Computed values

formula, space group, case, functional, least direct gap by G0W0 from HSE06 [eV], excess of the least direct gap over the band gap by G0W0 from HSE06 [eV]
Ca2ThS3, P63/mmc, start: HSE06, G₀W₀@HSE06, 0.42, 0.00
cadmium hydroxide (Cd(OH)2), "P-3m1, #164", start: HSE06, G₀W₀@HSE06, 5.16, 0.44
Rb2Ni3Se4, "Fmmm, #69", start: HSE06, G₀W₀@HSE06, 2.23, 0.22
TlTeBrF6, R3m, start: HSE06, G₀W₀@HSE06, 4.85, 0.02
K2PdAs2, "Cmcm, #63", start: HSE06, G₀W₀@HSE06, 1.52, 0.02
K2VAsO5, "Pma2, #28", -, G₀W₀@HSE06, 3.49, 0.00
Li3LaBi2, P-3m1, start: HSE06, G₀W₀@HSE06, 1.26, 0.87
BaZnPH, P4/nmm, -, G₀W₀@HSE06, 1.59, 0.01
NH4(HF)2F, "Imm2, #44", -, G₀W₀@HSE06, 12.85, 0.05
Ba4SbCl5, Immm, -, G₀W₀@HSE06, 2.84, 0.02
Rb2Ba2O3, C2/m, -, G₀W₀@HSE06, 3.32, 0.42
ThZrCl8, "I-4, #82", start: HSE06, G₀W₀@HSE06, 5.31, 0.20